[LDA] CaRh3Ga2 (space group P6/mmm), neutral vacant rhodium site (VRh), supercell of 36 atoms: density of states N(E) averaged over approximately EF ± 0.4 eV = 0.583 states/eV per atom
[HSE06] Cu3SbSe4 (space group I-42m), Mo substituting for Cu (site 1 of 2), 6.67% Mo: density of states N(E) averaged over approximately EF ± 0.4 eV = 0.198 states/eV per atom
[PBEsol] Fe4Co3Ni (space group R-3m), neutral Fe-on-Co antisite (site 2 of 2), 32-atom cell: density of states N(E) averaged over approximately EF ± 0.4 eV = 0.963 states/eV per atom, spin polarisation near the Fermi level = -64.22 %, total spin magnetic moment of the cell = 67.42 μB, highest spin magnetic moment among all atomic sites = 2.746 μB
[r2SCAN] Y6Ge2Se3S (space group P-1), neutral vacant germanium site (VGe), supercell of 36 atoms: density of states N(E) averaged over approximately EF ± 0.4 eV = 0.338 states/eV per atom
[r2SCAN+rVV10] Sr2MgCu3As4 (space group C222), substitutional manganese on the copper site (MnCu) (5-fold site), substituted fraction x = 1/9: density of states N(E) averaged over approximately EF ± 0.4 eV = 0.144 states/eV per atom, total spin magnetic moment of the cell = 4.305 μB, highest spin magnetic moment among all atomic sites = 3.836 μB
[r2SCAN+rVV10] Ti4AlCNO (space group Imm2): density of states N(E) averaged over approximately EF ± 0.4 eV = 0.300 states/eV per atom
[PBEsol] zeta′-SnAu₅, substitutional rhenium impurity at the tin site, 1/4 substitution: density of states N(E) averaged over approximately EF ± 0.4 eV = 0.437 states/eV per atom
[rev-vdW-DF2] Ta7Mo (space group P2/m): density of states N(E) averaged over approximately EF ± 0.4 eV = 1.226 states/eV per atom
[r2SCAN+SOC] Y8Ge3PS4 (space group R-3m), neutral phosphorus self-interstitial (P_i), supercell of 32 atoms: density of states N(E) averaged over approximately EF ± 0.4 eV = 0.228 states/eV per atom
[HSE06] Fr2AgF6 (space group Fm-3m), substitutional mercury on the silver site (HgAg), substituted fraction x = 1/4 (remark: doubtful: a missing or small moment may come from starting with too little spin, or none): density of states N(E) averaged over approximately EF ± 0.4 eV = 0.447 states/eV per atom
[PBEsol] Ta3NiS6 (space group P6322), neutral Ni-on-S antisite, 40-atom cell: density of states N(E) averaged over approximately EF ± 0.4 eV = 0.532 states/eV per atom, spin polarisation near the Fermi level = 0.30 %, total spin magnetic moment of the cell = 3.071 μB, highest spin magnetic moment among all atomic sites = 0.717 μB
[PBEsol] Y8RuCu2 (space group C2/m): density of states N(E) averaged over approximately EF ± 0.4 eV = 0.857 states/eV per atom, G_VRH = 23.57 GPa, VRH-averaged elastic modulus E = 62.52 GPa, Poisson's ratio (Hill) = 0.326, longitudinal sound speed in the polycrystalline material = 3.982 km s⁻¹, transverse wave speed cT in a polycrystalline solid = 2.023 km s⁻¹